Sr2CaRh2 in Immm / DFT-r2SCAN / volume-specific absorption cross-section σ_abs/V of a small sphere in H₂O (400–700 nm): 18 μm²/μm³ / volume-specific absorption cross-section σ_abs/V of a small sphere in H₂O (700–1350 nm): 8.0 μm²/μm³